DFT results

Compound; Case; Functional; Remark; Nuclear quadrupole coupling constant C_Q of ¹⁷O [MHz]; EFG tensor asymmetry
amorphous InGaZnO4 cooled from the melt at 270 K/ps; "O atom (bonded to 2 In and 2 Zn; 3.64 Å from the defect) at an O vacancy holding one H (charge -1; as H on metal; the missing O was bonded to 1 In, 1 Ga and 2 Zn; nearest metals Ga at 1.9 Å, In at 2.2 Å, Zn at 2.2 Å, Zn at 2.7 Å and Zn at 3.6 Å)"; DFT-r2SCAN; "such values missed their lab check; a learned potential made the glass; it may ionize in a larger cell; metals trap two of the electrons, and in HSE06 such forms are almost never as stable as charge +1"; -2.55; 0.79